Simulation summary

Fe on In's site near the interface of amorphous HfO2 on amorphous In2O3, 3.0 Å into the amorphous In2O3 from interface 1 by TASK (remark: one site in one model; shallow levels aren't counted; includes a wider rearrangement of the stack) -> stable charge with the Fermi level at the VBM of amorphous In2O3 3 e, stable charge with the Fermi level at the CBM of amorphous In2O3 0.00 e